DFT results

Compound & System & Theory & Remark & Initial-state O 1s binding-energy shift (relative to its element's mean in the defect-free film) [eV] & Initial-state O 1s binding-energy shift (relative to the same atom without the defect) [eV] \\
\hline
InGaZnO4 in the amorphous state & O atom (bonded to 1 In and 2 Ga; 3.97 Å from the defect) at interstitial H (charge +1; as a hydroxyl; nearest metals Ga at 2.4 Å, In at 2.5 Å, In at 2.7 Å, In at 2.9 Å and In at 3.0 Å) & r2SCAN meta-GGA & not checked against measurements; a learned potential made the glass; without the cell's charged background, about 0.2 eV higher per unit of positive charge; with the core hole its sign may differ & -0.17 & -0.01 \\